{"compound": "ZnO", "space_group": "P6₃mc", "system": "inversion boundary (IDB* model) with (10-10) boundary plane, with 10×10²⁰ free holes per cm³", "method": "DFT-r2SCAN", "excess volume per unit fault area, ΔV/A [Å]": 0.062}
{"compound": "AlN", "space_group": "P63mc", "system": "I1 stacking fault on (0001)", "method": "DFT-r2SCAN", "excess volume per unit fault area, ΔV/A [Å]": 0.035, "fault-induced potential step ΔV (electron potential energy), crossing towards the cation face [eV]": -0.292}
{"compound": "GaN", "space_group": "P6₃mc", "system": "(0001) I2 intrinsic stacking fault, under 3% compressive strain along the plane's normal, counting the work against that constant stress", "method": "DFT-r2SCAN", "excess volume per unit fault area, ΔV/A [Å]": 0.014, "fault-induced potential step ΔV (electron potential energy), crossing towards the cation face [eV]": -0.277}
{"compound": "Au", "space_group": "Fm-3m", "system": "coherent (111) twin boundary, under 3% compressive strain along the plane's normal, counting the work against that constant stress", "method": "DFT-r2SCAN", "remark": "rough", "excess volume per unit fault area, ΔV/A [Å]": 0.03}
{"compound": "InP", "space_group": "F-43m", "system": "four-layer ABAB-stacked (hexagonal) inclusion on (111), both faces together", "method": "DFT-r2SCAN", "excess volume per unit fault area, ΔV/A [Å]": 0.036, "fault-induced potential step ΔV (electron potential energy), crossing towards the cation face [eV]": 0.061}
{"compound": "SiC", "space_group": "P6₃mc", "system": "(2,4) single Shockley-type stacking fault on (0001), 6H polytype, Zhdanov numbers counted towards the Si face", "method": "DFT-r2SCAN", "excess volume per unit fault area, ΔV/A [Å]": 0.00, "fault-induced potential step ΔV (electron potential energy), crossing towards the cation face [eV]": 0.000}